First-principles data

compound; symmetry; theory; result
Sc4CS2; Cmmm; r2SCAN; bulk resistivity times mean free path along the axis where the product is largest 32.3 ×10⁻¹⁶ Ω m²
Ti-Ni-Pt compound Ti2NiPt; P4/mmm; r2SCAN; magnitude of the spin contribution to the titanium magnetic moment in the presence of SOC 0.52 μB